Simulation summary

Cd3TeS2 in Fdd2, gap: HSE06, wavelength: 589, thickness: 500 by r²SCAN+rVV10 with independent particles and HSE06's gap, where absorption reaches 1 per μm => threshold energy hν for an absorption coefficient of 1 per micron 1.77 eV
B2 YAu in Pm-3m by r²SCAN with the RPA's correction => mean formation energy of a set of vacancies (RPA-corrected) 1.44 eV
MoO(PO4) in P4/n by r²SCAN+U+rVV10 => formation energy per atom -2.24 eV atom⁻¹
CaCrO4 in I41/amd by HSE06 with spin-orbit coupling where it matters, over all directions => effective mass of electrons 1.38 m_e
SrAl2Te4 in I422 by HSE06 => calculated E_g^dir 2.34 eV, bandgap calculated with spin–orbit coupling (SOC) 1.99 eV
TmNiIn4 in Cmcm, (112) surface by RPBE => ΔE_H (RPBE) -0.42 eV
Er3AlN in Pm-3m by r2SCAN => density 8.74 g/cc, formation energy ΔE_cp relative to the most competing phases -62 meV atom⁻¹, DOS(E_F) 0.37 per eV per atom
Mg4SiS6 in Cc by r2SCAN => calculated energy band gap 3.32 eV
Zr2Cu2In in P42/mnm by r2SCAN => modulus of elasticity in shear 65 GPa, elastic modulus 165 GPa
La8Ti8Sb7PO48 in P312 by HSEsol => bandgap calculated with spin–orbit coupling (SOC) 4.60 eV, density 5.57 g/cc, formation energy ΔE_cp relative to the most competing phases 45 meV atom⁻¹
Sr2CdWO6 in P21/c, (10-2) surface by r2SCAN => surface energy per unit area 1.14 J/m^2
SrCa3O4 in Cmmm by r2SCAN => formation energy per atom -3.13 eV atom⁻¹
Na3Cu2FeO6 in C2/m by r²SCAN+U => volume per atom 10.2 Å3/atom
InSbSe in Pnma by rev-vdW-DF2 => net magnetization 0.00 μB/atom
Cu2CdSiTe2S2 in C2 by r2SCAN => calculated E_g^dir 0.98 eV
Sr17Cu18ZnP18 in C2, (111) surface by r2SCAN => surface energy per unit area 0.88 J/m^2